First-principles data

Q: What does harmonic transition-state theory on RPBE//rev-vdW-DF2 give for the reaction SiH4* → SiH3* + H* on Ru(0001) precovered with 11.8 F per nm² (1.02 nm² cell) (remark: an adsorbed state may be short-lived; the barrier may be too high, as the path starts above the reactants' lowest state; the layer rearranges into a higher form than its reference, and a lower one may exist; a lower path, on which other bonds change too, may exist; the barrier may be too low, as DFT didn't follow the whole path)?
A: The log10(k_rev/s⁻¹) at 300 °C, per site at unit coverages is 1.5.

Task: estimate the harmonic transition-state theory on rev-vdW-DF2 result for the elementary step *HCHO → *CH2 + *O on Ir(111) in the presence of 1.9 adsorbed MeCp per nm² (simulation cell of 1.61 nm² in the surface plane) (remark: this method missed its lab check on clean surfaces' barriers; an adsorbed state may be short-lived).
Answer: log10(k_rev/s⁻¹) at 300 °C, per site at unit coverages 2.7